{"compound": "(111) AuCu3-type YIn₃ surface", "space_group": "No. 221", "system": "5.3 Å film", "method": "LDA", "density of states within about 0.2 eV of the Fermi level [states/eV per atom]": 0.786}
{"compound": "lithium beryllium lead germanide (LiBe₂PbGe)", "space_group": "No. 129", "system": "(100) surface, 5.9 Å film", "method": "PBE", "remark": "doubtful", "density of states within about 0.2 eV of the Fermi level [states/eV per atom]": 0.322}
{"compound": "(100) ordered W₀.₅Mo₀.₅Si₂ surface", "space_group": "No. 12", "system": "7.8 Å film", "method": "optB88-vdW", "density of states within about 0.2 eV of the Fermi level [states/eV per atom]": 0.471}
{"compound": "indium copper oxide (InCu₃O₂)", "space_group": "No. 166", "method": "LDA", "density of states within about 0.2 eV of the Fermi level [states/eV per atom]": 0.086}
{"compound": "NbSeTe", "space_group": "P-3m1", "method": "rev-vdW-DF2", "density of states within about 0.2 eV of the Fermi level [states/eV per atom]": 0.981}
{"compound": "(001) tantalum monoboride surface", "space_group": "No. 225", "system": "11.5 Å film", "method": "PBE", "density of states within about 0.2 eV of the Fermi level [states/eV per atom]": 0.234}
{"compound": "vanadium tin sulfide (VSnS₄)", "space_group": "No. 10", "method": "vdW-DF-cx", "density of states within about 0.2 eV of the Fermi level [states/eV per atom]": 0.440, "spin polarisation near the Fermi level [%]": 49.16, "largest spin moment on one atom [μB]": 0.769}
{"compound": "Ni2AuIn2", "space_group": "P3m1", "method": "r2SCAN", "density of states within about 0.2 eV of the Fermi level [states/eV per atom]": 0.493}